At the rVV10 level, F6 Pb2 Zn1 [I4/mmm] (at 2.5 GPa) shows a hole mass (harmonic mean over directions) of 1.187 m_e.

According to PBE, hafnium titanate (HfTiO4) [P-42_1m] (+0.5% uniaxial strain along [100]) has a hole mass (harmonic mean over directions) of 2.536 m_e, an energy relative to the unstrained cell of 0.101 meV/atom and a uniaxial stress, positive in tension of 0.709 GPa.

According to PBEsol, InGaAl3Sb5 [Imm2] has a hole mass (harmonic mean over directions) of 0.109 m_e.

According to PBEsol, an atomically thin sheet of germanium(II) sulfide (GeS) has a hole mass (harmonic mean over directions) of 0.187 m_e.

According to PBEsol, cubic perovskite cesium trifluorostannate has a hole mass (harmonic mean over directions) of 0.205 m_e.

According to rVV10, Sn2Ge6Se5Te3 [Pm] has a hole mass (harmonic mean over directions) of 0.327 m_e.

According to PBE+SOC, HgSO4 [F-43m] (remark: doubtful) has a hole mass (harmonic mean over directions) of 8.890 m_e.

According to PBE, wurtzite boron nitride has a hole mass (harmonic mean over directions) of 0.693 m_e.